[PBE0-D3(BJ)] gaseous W(OiPr)6: shortest W-O distance (centre to ligand) = 1.878 Å, longest W-O distance (centre to ligand) = 1.917 Å, intrinsic atomic orbital charge on the central W = 2.01 e, Bader charge on the central W = 3.23 e
[r2SCAN+rVV10] clean Si(001)-2×1, strained by −3.0% in its plane, reaction Si2H6(g) → Si2H5* + H* (dissociative adsorption) at the two atoms of one dimer (bare Si and bare Si), 2.22 nm² cell: Si-Si distance at the transition state (a bond that the reaction forms) = 2.87 Å, H-Si distance at the transition state (a bond that the reaction forms) = 1.61 Å, Si-H distance at the transition state (a bond that the reaction breaks) = 1.71 Å, lower bound on the transition state's imaginary frequency = 142 cm-1
[r2SCAN+rVV10] substrate-free ZrO₂ film 6 cation layers thick, cut parallel to the (010) plane of the antipolar Pbca crystal, indexed on a 10.1 × 5.3 × 5.1 Å cell, at -1.5% biaxial strain, bare (remark: not checked against measurements): surface energy (mean of both faces, relative to the equally strained crystal) = 2.1 J/m2, energy relative to the bulk monoclinic (P21/c) phase without strain = 571.0 meV per cation, energy of the equally strained crystal that it was cut from relative to the bulk monoclinic (P21/c) phase without strain = 39.2 meV per cation, magnitude of the difference between its faces' vacuum levels = 0.00 eV
[transition-state theory with Eckart tunneling on r2SCAN-D4//ωB97X-D3(BJ)] gas-phase oxidative addition Ru(tmm)(CO)2 + SiH2Cl2 → Ru(SiH2Cl)(tmm)Cl(CO)2, tmm: trimethylenemethane (remark: the same calculation in ωB97M-V missed its lab check on rates; overstated, as the saddle lies below the reactants; may be far slower at low pressure; the pair may be trapped as a complex): log10 of the rate constant in cm³ molecule⁻¹ s⁻¹ (100 °C, high-pressure limit) = -14.3, log10 of the rate constant in cm³ molecule⁻¹ s⁻¹ (200 °C, high-pressure limit) = -14.6, log10 of the rate constant in cm³ molecule⁻¹ s⁻¹ (300 °C, high-pressure limit) = -14.8, log10 of the rate constant in cm³ molecule⁻¹ s⁻¹ (400 °C, high-pressure limit) = -14.9
[PBEsol ΔSCF on r2SCAN+rVV10 geometries] a-SiO₂ (4.1 OH/nm²), O atom (in a molecule with no bond to the surface; bonded to C and Si; one of 4 alike) of intact adsorbed Si(OEt)4, coverage 0.69 per nm² (remark: not checked against measurements; one small patch, and a learned potential made the glass; the surface is metastable, as it has a lower form): core-level O 1s binding-energy shift (relative to O bonded to C and Si in gaseous Si(OEt)4) = 0.32 eV
[rev-vdW-DF2//r2SCAN+rVV10] bare W(110) slab, reaction HfCp(NMe2)3 → C11H22HfN3* + H* (by C-H scission; HfCp(NMe2)3 = (cyclopentadienyl)tris(dimethylamido)hafnium) at a full inhibitor layer of butanoic acid (bound by nPrCOOH → C4H7O* + O* + ½ H2; 4.0 per nm²), 1.48 nm² cell (remark: not checked against measurements): transition-state energy (relative to the separated reactants) = 0.18 eV, activation barrier (from the adsorbed state) = 1.05 eV, shift of the transition-state energy by the inhibitor (inhibited less uninhibited surface, each at its best site) = 2.85 eV
[r2SCAN meta-GGA] underdense amorphous InGaZnO₄ of density 5.53 g/cm³, O atom (bonded to 1 In and 2 Zn; 3.22 Å from the defect) at an O vacancy holding one H (charge +1; as H on metal; the missing O was bonded to 1 In, 2 Ga and 1 Zn; nearest metals Ga at 1.7 Å, In at 2.5 Å, Ga at 2.6 Å, Zn at 2.7 Å and Ga at 3.4 Å) (remark: such values missed their lab check; a learned potential made the glass): quadrupole coupling C_Q of ¹⁷O = 5.50 MHz, field-gradient asymmetry η = 0.27
[PBEsol on HSE06 geometries] rutile titanium dioxide, titanium vacancy defect (Vac(Ti)), charge -3, spin 1/2, about C1 symmetry, nucleus: Ti with 6 O at 1.75 to 2.14 Å, 1.98 Å from the atom with the most spin (remark: this charge is never the stable one): isotropic ⁴⁷Ti hyperfine coupling a = 2.81 MHz, axial ⁴⁷Ti hyperfine coupling b (A∥ = a + 2b) = 0.15 MHz, net spin on the atom (in its Voronoi cell) = -0.024 electrons
[ωB97M-V//ωB97X-D3(BJ)] gaseous SbCl2Br, name: bromodichloroantimony: Sb 5p share of the extra electron's orbital in the relaxed anion = 75 %, Cl 3p share of the extra electron's orbital in the relaxed anion = 14 %, Br 4p share of the extra electron's orbital in the relaxed anion = 9 %, root-mean-square radius of the extra electron's orbital in the relaxed anion = 2.0 Å
[r2SCAN meta-GGA] a-In-Zn-O (cation ratio In:Zn = 2:1), In atom (bonded to 5 O; 3.04 Å from the defect) at interstitial H (charge -1; as H on metal; nearest metals In at 1.8 Å, In at 1.9 Å, Zn at 2.9 Å, In at 3.0 Å and Zn at 3.4 Å) (remark: not checked against measurements; a learned potential made the glass; usually not the lowest form at this charge; without the cell's charged background, about 0.2 eV higher per unit of positive charge; with the core hole its sign may differ): initial-state In 1s binding-energy shift (relative to its element's mean in the defect-free film) = -0.03 eV, initial-state In 1s binding-energy shift (relative to the same atom without the defect) = -0.19 eV
[transition-state theory on rev-vdW-DF2//r2SCAN+rVV10] bare monoclinic HfO2(-111), etch step CH3F(g) → CH3 (on 1 O) + F (on 1 Hf) (CH3F breaking its C-F bond), 1.31 nm² cell (remark: not checked against measurements): log10 of the rate of crossing the barrier in s⁻¹ (from the gas at 1 Torr, per free site, 25 °C) = -11.7, log10 of the rate of crossing the barrier in s⁻¹ (from the gas at 1 Torr, per free site, 250 °C) = -6.0, log10 of the rate of crossing the barrier in s⁻¹ (from the gas at 1 Torr, per free site, 600 °C) = -2.8, log10 of the rate constant of crossing the barrier in s⁻¹ (from the adsorbed state, 25 °C) = -10.8, log10 of the rate constant of crossing the barrier in s⁻¹ (from the adsorbed state, 250 °C) = -1.0, log10 of the rate constant of crossing the barrier in s⁻¹ (from the adsorbed state, 600 °C) = 4.2
[PBEsol ΔSCF on r2SCAN+rVV10 geometries] bare TiN(100), Cl atom (bonded to Ti of the surface) of reacted ClF3 (split into Cl (on Ti) and 3 × F (on Ti)), coverage 0.86 per nm² (remark: not checked against measurements; other products may be lower): core-level Cl 2p3/2 binding-energy shift (relative to Cl bonded to 3 F in gaseous ClF3, after adding the adsorbate-free surface's work function) = -11.76 eV